We ran DFT (r2SCAN) on TiNb7 in P4/mmm and found that its density of states N(E) averaged over approximately EF ± 0.2 eV is 1.581 states/eV per atom. When PbSiGe2 in Pmm2 ((001) plane strained biaxially by -0.75%) is calculated with LAK, the density of states N(E) averaged over approximately EF ± 0.2 eV is 0.044 states/eV per atom. When Zr2VFe3 in R-3m (spins up-up-down) is calculated with PBEsol+SOC, the density of states N(E) averaged over approximately EF ± 0.2 eV is 1.150 states/eV per atom, the maximum atom-resolved spin moment is 0.001 μB and the energy difference E − E(ferromagnetic start) is 20.50 meV per Fe atom. We ran DFT (PBEsol) on niobium gallium carbide MAX phase in P63/mmc (uniaxial ε_[11-20] = +2.4%, ε⊥ = 0) and found that its density of states N(E) averaged over approximately EF ± 0.2 eV is 0.444 states/eV per atom, its strain energy per atom is 8.219 meV/atom and its axial stress under uniaxial loading (tensile positive) is 7.461 GPa. When Mo3W2Ta3 in Imm2 ((010) plane strained biaxially by +1%) is calculated with DFT (PBEsol), the density of states N(E) averaged over approximately EF ± 0.2 eV is 0.515 states/eV per atom, the strain energy per atom is 4.016 meV/atom and the mean in-plane normal stress in the tension-positive convention is 3.985 GPa. We ran r2SCAN+rVV10 on cobalt diselenide (CoSe2) in C2/m (9 GPa) and found that its density of states N(E) averaged over approximately EF ± 0.2 eV is 0.252 states/eV per atom. We ran DFT (LDA) on Ge3Pb2C3 in P-6m2 and found that its density of states N(E) averaged over approximately EF ± 0.2 eV is 0.458 states/eV per atom. When Mg2Sr3Sb4 in C2/m is calculated with DFT (PBEsol), the density of states N(E) averaged over approximately EF ± 0.2 eV is 0.196 states/eV per atom. We ran HISS on FeV3 in Pm-3n and found that its density of states N(E) averaged over approximately EF ± 0.2 eV is 0.532 states/eV per atom, its C11 is 471.4 GPa, its C12 is 168.2 GPa and its C44 is -3.41 GPa. We ran DFT (PBEsol) on Ni5GaAs in P4/mmm and found that its density of states N(E) averaged over approximately EF ± 0.2 eV is 0.216 states/eV per atom, its Voigt–Reuss–Hill shear modulus is 85.46 GPa, its VRH Young's modulus is 223.7 GPa, its C11 is 280.4 GPa, its C12 is 139.4 GPa and its C13 is 160.9 GPa. When CsCl-type TiCu is calculated with LDA (VWN), the density of states N(E) averaged over approximately EF ± 0.2 eV is 1.298 states/eV per atom, the mean magnitude of the group velocity on the Fermi surface is 2.411 10⁵ m/s, the spin polarization P close to the Fermi level is 5.81 % and the maximum atom-resolved spin moment is 0.475 μB. We ran DFT (PBEsol) on Bi2In in P6/mmm (uniaxial ε_[1-100] = +1.6%, ε⊥ = 0) and found that its density of states N(E) averaged over approximately EF ± 0.2 eV is 0.514 states/eV per atom and its axial stress under uniaxial loading (tensile positive) is 0.851 GPa. When Ti3Co5Al2 in P4/mmm (+2.4% biaxial strain in the (001) plane, other dimensions held) is calculated with DFT (PBEsol), the density of states N(E) averaged over approximately EF ± 0.2 eV is 0.738 states/eV per atom, the spin polarization P close to the Fermi level is 22.39 %, the maximum atom-resolved spin moment is 0.973 μB, the magnetocrystalline anisotropy energy E_MCA (positive favors an easy axis) is -0.001 meV/atom, the magnetocrystalline anisotropy energy density (positive for an easy axis) is -0.014 MJ/m³ and the local orbital moment on the most magnetic species is 0.021 μB. When Hg2SrBaSb2 in P-3m1 (6 GPa) is calculated with hybrid DFT (HSE06), the density of states N(E) averaged over approximately EF ± 0.2 eV is 0.256 states/eV per atom. When ordered Hf1.5Ti0.5Pt3 in Amm2 is calculated with mBEEF, the density of states N(E) averaged over approximately EF ± 0.2 eV is 0.479 states/eV per atom. We ran DFT (LDA) on VNb3N5 in Cm and found that its density of states N(E) averaged over approximately EF ± 0.2 eV is 0.328 states/eV per atom. We ran LAK on Ru2SrSe6 in P-31m and found that its density of states N(E) averaged over approximately EF ± 0.2 eV is 0.252 states/eV per atom. When BaIn4Sb2 in C2/m is calculated with hybrid DFT (HSE06), the density of states N(E) averaged over approximately EF ± 0.2 eV is 0.234 states/eV per atom. We ran DFT (r2SCAN) on VBiBa2N4 in P4mm (8 GPa) and found that its density of states N(E) averaged over approximately EF ± 0.2 eV is 0.172 states/eV per atom. We ran DFT (PBEsol) on Cr2MnGeSe6 in R3 and found that its density of states N(E) averaged over approximately EF ± 0.2 eV is 0.345 states/eV per atom, its spin polarization P close to the Fermi level is 50.60 % and its maximum atom-resolved spin moment is 3.349 μB. When Cs2TcF6 in P-3m1 is calculated with rSCAN, the density of states N(E) averaged over approximately EF ± 0.2 eV is 1.829 states/eV per atom. When Cr3Ta3Ge2 in R32 is calculated with r2SCAN-L, the density of states N(E) averaged over approximately EF ± 0.2 eV is 0.514 states/eV per atom. We ran DFT (r2SCAN) on Cu2Cd2PAs in P-6m2 (at the lattice parameters of Ca2Cu2PAs) and found that its density of states N(E) averaged over approximately EF ± 0.2 eV is 0.299 states/eV per atom. When Hg2SnMg2S5 in R3m is calculated with BEEF-vdW, the density of states N(E) averaged over approximately EF ± 0.2 eV is 0.155 states/eV per atom.